Calculated properties

r2SCAN predicts that substitutional Si on the Hf site (SiHf) in m-hafnia (defect charge 0, C1 point symmetry) has a ⟨d(Si–O)⟩ over 3 O neighbors of the defect Si of 1.669 Å and a net μ_spin of 0 Bohr magnetons.

HSE06 at r²SCAN's lattice predicts that a defect pair of substitutional Hf on the Al site and substitutional Si on the Al site (HfAl–SiAl) in theta-aluminum oxide (charge state 0, Cs symmetry) has a ⟨d(Si–O)⟩ over 3 O neighbors of the defect Si of 1.712 Å.